Q: What does DD-r²SCANH give for a Ta<sub>Ag</sub> center in tetragonal Ag<sub>2</sub>ZnSnS<sub>4</sub> [I-42m, #121] (1 out of 10)?
A: The theoretical max. energy gap near E<sub>F</sub> is 1.340 eV and the theoretical occupied-unoccupied gap is 1.340 eV.

Task: estimate the DFT-HSE06 result for an In<sub>Au</sub><sup>0</sup> center in cubic Au<sub>3</sub>In [Pm-3m, #221] (32-site supercell, μ_Au at the Au-rich limit) (remark: doubtful: it includes the strain energy of another functional's geometry).
Answer: E<sub>form</sub> 0.69 eV

Q: What does DFT-r2SCAN give for the orthorhombic MoCo<sub>5</sub>Pt<sub>6</sub>(001) surface [Immm, #71] (slab thickness = 5.7 Å) (remark: doubtful: it includes the strain energy of another functional's geometry)?
A: The surface formation energy is 2.22 J m⁻².

Q: What does rev-vdW-DF2 give for a Nb<sub>Zr</sub> center in tetragonal ZrNiCuSi<sub>2</sub> [I-4m2, #119] (1 out of 5)?
A: The DOS within ~0.4 eV of E<sub>F</sub> is 0.295 states/eV per atom.

Q: What does DFT-PBEsol give for monoclinic LaLu<sub>3</sub>Co<sub>2</sub>Sn<sub>5</sub> [Cm, #8]?
A: The formation enthalpy is -0.59 eV atom⁻¹.

Task: estimate the DFT-PBEsol result for the tetragonal NaHgPS<sub>4</sub>(100) surface [I-4, #82] (slab thickness = 12.7 Å) (remark: doubtful: the cells may differ in a second way, such as a distortion that only some of them made, so their differences needn't come from the stated change).
Answer: ionization energy 5.64 eV

Task: estimate the SevenNet-l3i5 (machine-learned potential) result for Ag2BeSiTe4 [I-4, no. 82].
Answer: bulk elastic modulus 43 GPa

Task: estimate the HISS result for the monoclinic Fe<sub>2</sub>Ir<sub>5</sub>Ni<sub>2</sub>(110) surface [C2/m, #12] (slab thickness = 10.6 Å) (remark: not the ground state).
Answer: DOS within ~0.2 eV of E<sub>F</sub> 0.356 states/eV per atom, electron spin polarization in an energy window around E<sub>F</sub> -21.87 % and largest atomic spin magnetic moment 3.556 μ_B

Q: What does DFT-HSE06 give for the monoclinic BaTa<sub>2</sub>O<sub>6</sub>(010) surface [C2/m, #12] (slab thickness = 7.8 Å)?
A: The electron affinity is 1.90 eV.

Task: estimate the HSEsol result for a Rh<sub>Co</sub> center in hexagonal MnCoGe [P6<sub>3</sub>/mmc, #194] (1 out of 12).
Answer: DOS within ~0.4 eV of E<sub>F</sub> 0.256 states/eV per atom, electron spin polarization in an energy window around E<sub>F</sub> -2.95 %, total spin magnetic moment of the cell 53.31 μ_B and largest atomic spin magnetic moment 3.791 μ_B

Task: estimate the N12 result for InFe2Co9N3 [P-3m1].
Answer: DOS within ~0.4 eV of E<sub>F</sub> 0.963 states/eV per atom, electron spin polarization in an energy window around E<sub>F</sub> -60.26 % and largest atomic spin magnetic moment 2.984 μ_B

Task: estimate the HSEsol+SOC result for the monoclinic Sr<sub>2</sub>AuCu(010) surface [P2<sub>1</sub>/m, #11] (slab thickness = 8.9 Å).
Answer: DOS within ~0.2 eV of E<sub>F</sub> 0.389 states/eV per atom